DFT results

In2BSb3 [P3m1, No. 156]
functional: GGA-PBEsol
shear modulus (Hill average): 20.55 GPa
Young's modulus (Hill average): 54.28 GPa
elastic constant C11: 70.15 GPa
elastic constant C12: 37.78 GPa
elastic constant C13: 33.42 GPa
elastic constant C33: 111.5 GPa